Simulation summary

* Cd15Be8RuO24(10-1) slab (P1, triclinic): r²SCAN (remark: may be polar) surface energy γ 0.94 J/m2
* CaMoO3 (Pnma): PBEsol modulus of elasticity in shear 76 GPa, Young modulus 200 GPa